{"compound": "PdP3", "space_group": "Im-3", "method": "DFT-r2SCAN", "vibrational free energy (50 K) [meV/atom]": 49, "vibrational free energy (100 K) [meV/atom]": 47, "vibrational free energy (200 K) [meV/atom]": 36, "vibrational free energy (298 K) [meV/atom]": 16, "vibrational free energy (600 K) [meV/atom]": -86, "vibrational free energy (1000 K) [meV/atom]": -278}
{"compound": "Ti3Ni4Bi4", "space_group": "I-42m", "method": "DFT-r2SCAN", "vibrational free energy (50 K) [meV/atom]": 31, "vibrational free energy (100 K) [meV/atom]": 27, "vibrational free energy (200 K) [meV/atom]": 8, "vibrational free energy (298 K) [meV/atom]": -21, "vibrational free energy (600 K) [meV/atom]": -155, "vibrational free energy (1000 K) [meV/atom]": -393}